First-principles data

Calculations on an O atom (neighbours Ga at 1.90 Å (which has 4 O), Ga at 1.91 Å (4 O), Zn at 2.11 Å (5 O), In at 2.27 Å (5 O)) in amorphous InGaZnO4 (cooled at 270 K/ps) (defect-free, quenched sample 7, 1 eV broadening, energy scale calibrated to ZnO's measured peak) with LAK with a full core hole on r2SCAN geometries (remark: such values missed their lab check; a learned potential made the glass) yield an onset of the O K-edge absorption (where the cross-section reaches 0.25 Mb) of 532.41 eV, a centroid of the O K-edge absorption (over 528 to 548 eV) of 538.59 eV, a peak energy of the O K-edge absorption (1st of 3 peaks) of 535.2 eV, a peak energy of the O K-edge absorption (2nd of 3 peaks) of 536.8 eV and a peak energy of the O K-edge absorption (3rd of 3 peaks) of 538.5 eV.
With hybrid DFT (HSE06), we obtain for Ag_In in cubic In2O3 (charge -1, spin 1/2, on the In site with 6 O at a mean 2.19 Å, about C2 symmetry, nucleus: In with 6 O at 2.15 to 2.23 Å, 3.34 Å from the atom with the most spin, mean of 2 alike) a quadrupole coupling eQVzz/h of ¹¹⁵In of -101 MHz, a field-gradient asymmetry η of 0.89, a net spin on the atom (in its Voronoi cell) of -0.002 electrons, a net s spin on the atom (in its PAW sphere) of -0.002 electrons and a net p spin on the atom (in its PAW sphere) of -0.001 electrons.
Calculations on La_Si in Ni3Si (#221) with DFT (r2SCAN) yield a Bader charge of La of 0.96 e, a magnetic moment of La of 0 μB, a relaxation volume of 16.8 Å³ and a shortest La-Ni distance of 2.62 Å.
Calculations on Mo(C6H6)2 adsorbed on Mo(321) precovered with 10.8 O per nm² (1.67 nm² cell) with optB88-vdW//rev-vdW-DF2 (remark: the same calculation in rev-vdW-DF2 missed its lab check on clean surfaces; includes a transfer of charge that depends on the cell, and is probably overstated; an adsorbed state may be short-lived; it may split as it lands) yield an adsorption energy (negative if bound) of -1.73 eV.
With r2SCAN on HSE06 geometries, we obtain for Zr on Si's site next to interstitial K in α-quartz SiO2 (P3221) (charge 0, spin 1/2, about C1 symmetry) (remark: this charge is never the stable one) a net spin on all the K atoms of 0.01 electrons, a net spin on all the O atoms of 0.31 electrons, a net spin on all the Si atoms of 0.02 electrons and a net spin on all the Zr atoms of 0.65 electrons.
With r2SCAN+rVV10, we obtain for a Ga atom (in C4H10Ga; bonded to 2 C, and to 2 O of the surface) of the adsorbed product of the step O-H* + GaEt3 → O-GaEt2* + C2H6 on hydroxylated (010) face of beta-Ga2O3 bearing 5.8 terminal and 5.8 bridging OH groups per square nanometer (surface coverage 0.73 nm⁻²) (remark: the product may have lower forms) a shortest bond length Ga-C of 1.97 Å, a longest bond length Ga-C of 1.99 Å, a shortest bond length Ga-O (to the surface) of 1.93 Å, a longest bond length Ga-O (to the surface) of 2.00 Å and a height above the adsorbate-free surface's top heavy atom of 0.1 Å.
With hybrid DFT (HSE06), we obtain for F_O–Mg_Hf in ferroelectric orthorhombic HfO2 (charge 0, spin 1/2, on the O site with 3 Hf at a mean 2.10 Å, about C1 symmetry, nucleus: O with 1 Mg at 2.10 Å and 2 Hf at 2.24 to 2.27 Å, with the most spin) (remark: this charge is never the stable one; the electron may be partly the host's own) an isotropic ¹⁷O hyperfine coupling a of -47.0 MHz, an axial ¹⁷O hyperfine coupling b (A∥ = a + 2b) of -126 MHz, a quadrupole coupling eQVzz/h of ¹⁷O of -14.4 MHz, a field-gradient asymmetry η of 0.06, a net spin on the atom (in its Voronoi cell) of 0.847 electrons and a net s spin on the atom (in its PAW sphere) of 0.012 electrons.
Calculations on Si_Hf–Ti_Hf in hafnon (HfSiO4) (charge -1, spin 1/2, about Cs symmetry, nucleus: Ti with 7 O at 1.97 to 2.21 Å, part of the defect and with the most spin) with r2SCAN on HSE06 geometries (remark: not checked against measurements) yield a quadrupole coupling eQVzz/h of ⁴⁷Ti of 41.9 MHz.
With r2SCAN with semicore states, we obtain for an O atom (bonded to 1 In and 3 Zn at 1.95 to 2.22 Å) in amorphous phase of In-Ga-Zn-O with 2:1:2 cation stoichiometry (non-defective cell, melt-quench realization 5) (remark: such values missed their lab check; a learned potential made the glass) a quadrupole coupling C_Q of ¹⁷O of -1.40 MHz.
Calculations on the band of the symmetric N-H stretch of weakly hydrogen-bonded NH2 bonded to Si (2 modes per cell) at the reacting site after the step N-H* + Mo(NtBu)2(NMe2)2 → N-Mo(NtBu)2(NMe2)* + HNMe2 on β-Si3N4(0001) (NH2: 6.0 nm⁻², NH: 6.0 nm⁻²) (A_cell = 1.5 nm²) with DFT-PBEsol (remark: the product may have lower forms) yield a mean length of the stretching bonds of 1.024 Å.
With hybrid DFT (HSE06), we obtain for Tc_Ge in argutite (GeO2) (charge +1, spin 1, about C2h symmetry, nucleus: O with 2 Ge at 1.88 to 1.92 Å and 1 Tc at 1.94 Å, 1.94 Å from the atom with the most spin, mean of 2 alike) (remark: the ground state is unsure) a net p spin on the atom (in its PAW sphere) of 0.058 electrons.
Calculations on the band of the antisymmetric Si-H stretch of SiH3 bonded to Si (mixed with the antisymmetric Si-H stretch of SiH3 bonded to C; one mode per cell) at the reacting site after the step Si2H6(g) → SiH3* + SiH3* (at the two atoms of one dimer (bare Si and bare C)) on otherwise H-terminated Si(001)-2×1 (A_cell = 2.4 nm²) with DFT-PBEsol (remark: not checked against measurements; the product may have lower forms) yield an infrared intensity (per cell, field normal to the surface) of 0.0 km/mol.
Calculations on Ru(acac)2(CO)2 adsorbed on Ru(0001) precovered with 4.4 C2H5 per nm² (1.59 nm² cell, acac: acetylacetonate) with optB88-vdW//rev-vdW-DF2 (remark: the same calculation in rev-vdW-DF2 missed its lab check on clean surfaces; the layer rearranges into a higher form than its reference, and a lower one may exist; the search may have missed a lower arrangement of the layer) yield an adsorption energy (negative if bound) of -1.74 eV and a change in adsorption energy from the clean surface (positive if weaker) of 1.03 eV.
With PBEsol on r2SCAN geometries, we obtain for Pd diffusion via vacancies in TiRu (#221) (Ru-site species + V_Ru pair, chemical-potential range cut off by elemental precipitation or spontaneous vacancies, stability against other compounds not imposed) (remark: the same calculation in r2SCAN missed its lab check; an upper bound; diffusion in real samples may be far faster) an activation energy of diffusion with equilibrium vacancies (Ru-rich) of 6.63 eV and an activation energy of diffusion with equilibrium vacancies (Ti-rich) of 5.12 eV.
With RPBE on r2SCAN geometries, we obtain for Cr migration by the interstitial mechanism in WN (Pm-3m) a magnetic moment of Cr (at the transition state) of 1.68 μB.
With r2SCAN ΔSCF, we obtain for Ti_Al–Zr_Al in wurtzite AlN (charge -2, atom: Ti with 4 N at 2.05 to 2.10 Å and 1 Zr at 2.60 Å, part of the defect) (remark: such values missed their lab check, which had only other elements) a core-level Ti 2p binding-energy shift (relative to Ti on Al's site at charge +1) of -5.31 eV, an initial-state part of the Ti 2p shift (relative to Ti on Al's site at charge +1) of -4.57 eV and a final-state (screening) part of the Ti 2p shift (relative to Ti on Al's site at charge +1) of -0.74 eV.
With rev-vdW-DF2, we obtain for 1,3-CHD* → cyclo[CH2CHCHCHCHCH]* + H* on the Ir(100) surface (chd: 1,3-cyclohexadiene) (remark: not checked against measurements) a reaction energy (each species adsorbed separately) of -0.93 eV.
Calculations on the reaction O(surface) + H2S(g) → S(surface) + H2O(g) on initially bare tetragonal SrTiO3(001), SrO-ended, after replacing 9.9 O per nm² by S (A = 1.21 nm² per surface cell) with (RPA+rSE)@PBEsol//r2SCAN+rVV10 (remark: not checked against measurements; rSE may overbind here; the slab may be too thin; this coverage is unstable against its neighbours, or a lower structure was missed) yield a mean reaction energy (from zero up to this coverage) of 0.21 eV.
With r2SCAN+rVV10, we obtain for Al,Ta:HfO2, orthorhombic Pbcn, 6.25% Al + 6.25% Ta on cation sites (epitaxially strained to the (001) plane of the polar phase at -2% biaxial strain, in its own lowest-energy orientation, single Hf28Al2Ta2O64 SQS) an effective coordination number of Al of 5.8, a mean bond length of Al of 1.951 Å, an effective coordination number of Hf of 5.8, a mean bond length of Hf of 2.076 Å, an effective coordination number of Ta of 5.7 and a mean bond length of Ta of 1.982 Å.
Calculations on polar o-HfO2 co-doped on the cation sublattice with Si (3.12%) and Ce (3.12%) (at zero stress, one Hf30SiCeO64 SQS realization, spatially uniform switching, roles of polar and spacer layers exchanged) with r2SCAN+rVV10 (remark: this method missed its lab check; another path to the same state is lower; real films switch at far lower fields) yield an intrinsic coercive field from the path's steepest slope (forward) of 13.1 MV/cm and an intrinsic coercive field from the path's steepest slope (backward) of 13.3 MV/cm.
Calculations on W substituting for Ni at the Σ3 (112)[1-10] symmetric tilt grain boundary in CsCl-type NiAl (segregant areal density 1.24 nm^-2) with DFT-PBEsol (remark: not checked against measurements) yield a segregation energy from the same sort of site in bulk NiAl (negative if bound) (most stable site) of -0.47 eV.
With DFT (r2SCAN), we obtain for Cl on C's site next to Sc on Si's site in 4H-SiC (P63mc) (4H polytype, charge +2, on the C site with 4 Si at 1.89 Å and the Si site with 4 C at 1.88 to 1.89 Å) a Bader charge of C (mean over 3 atoms 2.4 Å from the defect's centre) of -2.60 e, a Bader charge of Si (mean over 3 atoms 3.0 Å from the defect's centre) of 2.70 e, a Bader charge of C (mean over 4 atoms 3.4 Å from the defect's centre) of -2.73 e, a Bader charge of C (one atom 3.6 Å from the defect's centre) of -2.63 e, a Bader charge of Si (mean over 3 atoms 3.6 Å from the defect's centre) of 2.70 e and a Bader charge of C (mean over 3 atoms 4.3 Å from the defect's centre) of -2.72 e.
With DFT (r2SCAN), we obtain for F on O's site next to P on Si's site in ZrSiO4 (I41/amd) (charge 0, Cs symmetry, local vibrational mode: the only one, mostly of atoms other than the defect's P and F, in a phonon gap) (remark: its lab check passed, but had no case like this) a harmonic wavenumber of 832 cm-1.
Calculations on amorphous Ta50C25N25 with one added Y atom (largest-void insertion with ionic relaxation, mean of the per-site values) with DFT (r2SCAN) (remark: not checked against measurements; a learned potential made the glass; an estimate, as the glass settled further at some sites) yield a solution energy (against bulk Y) of -0.40 eV.